formula	space group	system	theory	longest distance from Ge to its first shell of neighbours [Å]	strain normal to the (100) plane [%]
SnGeSSe₃	P2₁/m, #11	+1.5% biaxial strain in the (100) plane	HSE06+D3	2.580	-1.094